{"compound": "orthorhombic Ir6HfSc5", "space_group": "#71", "method": "r2SCAN meta-GGA", "reflectance (450 nm) [%]": 32, "reflectance (550 nm) [%]": 47, "reflectance (633 nm) [%]": 58, "reflectance (650 nm) [%]": 60}